First-principles data

With PBEsol+DMFT, we obtain for Ru$_{9}$O$_{10}$ (space group P-1, triclinic) a largest paramagnetic-state d-shell local moment at long times of 0.910 μB, a largest instantaneous d-electron local moment of 1.835 μB and a m*/m$_{band}$ of 1.798.